Task: estimate the HSE06 hybrid DFT result for an Al-vacancy defect near the interface of pseudomorphically strained Al0.5Ga0.5N on GaN(0001) (d = 1.6 Å from interface 1 into Al0.5Ga0.5N, the Ga face (0001) of GaN against Al0.5Ga0.5N, 4-fold N coordination) (remark: one site in one model; this method missed its lab check).
Answer: vertical trap level above E_V of GaN, charge state 0 → -1 2.01 eV, reorganization energy in the final charge state, q = 0 → -1 0.65 eV, vertical trap level above E_V of GaN, charge state -1 → 0 0.82 eV, reorganization energy in the final charge state, q = -1 → 0 0.54 eV and 1D configuration coordinate offset ΔQ, charge states 0/-1 2.0 amu^½ Å

Task: estimate the HSE06 hybrid DFT result for an N dangling bond (backed by two Si) near the interface of Si3N4 on GaN(1-100) (3.4 Å into the amorphous Si3N4 from interface 2) (remark: one site in one model; this method missed its lab check; includes rebonding).
Answer: vertical trap level above E_V of GaN, charge state 0 → -1 3.44 eV, reorganization energy in the final charge state, q = 0 → -1 1.15 eV, vertical trap level above E_V of GaN, charge state -1 → 0 1.30 eV, reorganization energy in the final charge state, q = -1 → 0 0.99 eV and 1D configuration coordinate offset ΔQ, charge states 0/-1 3.1 amu^½ Å

Task: estimate the HSE06 hybrid DFT result for an interstitial H atom near the interface of HfO2 with GaN(0001) (1.1 Å into the amorphous HfO2 from interface 1, the Ga face, (0001), of GaN against HfO2, bonded to 1 O at charge +1, bonded to 1 Ga + 1 Hf at charge -1) (remark: one site in one model; one charge is only metastable; the H stays a proton, with its electrons on the stack's own atoms; this method missed its lab check; includes rebonding).
Answer: vertical trap level above E_V of GaN, charge state 0 → +1 2.76 eV, reorganization energy in the final charge state, q = 0 → +1 2.60 eV and 1D configuration coordinate offset ΔQ, charge states +1/0 24.2 amu^½ Å

Q: What does HSE06 hybrid DFT give for interstitial O near SiO2 on polar GaN faces (6.2 Å into the amorphous SiO2 from interface 1, the Ga face, (0001), of GaN against SiO2, bonded to 1 O + 1 Si at charge +1, bonded to 1 Ga + 1 Si at charge -2) (remark: one site in one model; its depth differs with its charge; this method missed its lab check)?
A: The vertical trap level above E_V of GaN, charge state -1 → -2 is 4.01 eV, the reorganization energy in the final charge state, q = -1 → -2 is 1.38 eV, the vertical trap level above E_V of GaN, charge state -2 → -1 is 1.55 eV, the reorganization energy in the final charge state, q = -2 → -1 is 1.08 eV and the 1D configuration coordinate offset ΔQ, charge states -1/-2 is 2.2 amu^½ Å.

Q: What does HSE06 hybrid DFT give for an interstitial H atom near the interface of Al2SiO5 with GaN(0001) (z = 1.8 Å into the a-Al2SiO5 from interface 1, GaN Ga face (0001) against amorphous Al2SiO5, coordination 1 O (q = +1) and 1 Si (q = -1)) (remark: one site in one model; one charge is only metastable; the H stays a proton, with its electrons on the stack's own atoms; its depth differs with its charge; this method missed its lab check; includes rebonding)?
A: The vertical trap level above E_V of GaN, charge state 0 → +1 is 2.32 eV, the reorganization energy in the final charge state, q = 0 → +1 is 2.28 eV and the 1D configuration coordinate offset ΔQ, charge states +1/0 is 6.0 amu^½ Å.